crystal  symmetry  system  theory  remark  result  measured
La2BiTe  Cmme  -  optB88-vdW  -  density of states within about 0.4 eV of the Fermi energy 0.565 states/eV per atom  -
CdV2O6  P-31m  -  r2SCAN meta-GGA  -  harmonic average of the effective mass of holes over crystal directions 0.910 m0  -
ReSnSSe₃  Pm, #6  -  optB88-vdW  -  calculated band gap 0.00 eV  -
CsCl-type zinc monoxide  -  -  r2SCAN+SOC  -  calculated band gap 0.00 eV  ZnO (hexagonal, P63mc): band gap 3.3 eV
Li2ZnTi3O8  P213  +1.6% biaxial strain in the (001) plane  rigid-ion Morse (force field)  -  E_strain 2.884 meV atom⁻¹; mean in-plane stress (negative in compression) 2.658 GPa  -
C₄H₆N₄O₃S₂  P1̄, #2  under 3 GPa pressure  HISS  doubtful  harmonic average of the effective mass of holes over crystal directions 5.920 m0  -
Sc₄SrPbO₈  P3̄1m, #162  -  MACE-MPA-0 (machine-learned potential)  -  wavenumber of the lowest-lying optical phonon at the Brillouin zone centre (negative if imaginary) -126.3 cm⁻¹  -
Rh₃Li₂NaS₆  R3̄, #148  ε_[0001] = -0.8%, uniaxial  HSE06 hybrid DFT  -  electron effective mass 0.56 m0  -